Simulation summary

[PBEsol on HSE06 geometries] β-Si3N4 (P63/m), B on Si's site, charge 0, spin 1/2, about Cs symmetry, nucleus: N with 1 B at 1.74 Å and 2 Si at 1.81 Å, with the most spin: ¹⁴N isotropic hyperfine coupling constant = 16.5 MHz, nitrogen-14 anisotropic hyperfine parameter (A∥ − a)/2 = 25.3 MHz, e²Qq/h (¹⁴N) = 1.43 MHz, N↑ − N↓ in the atom's Voronoi cell = 0.514 electrons